Calculated properties

Q: What does GGA-PBEsol give for Cs4TeHI [I4mm, #107]?
A: The bulk modulus is 11 GPa.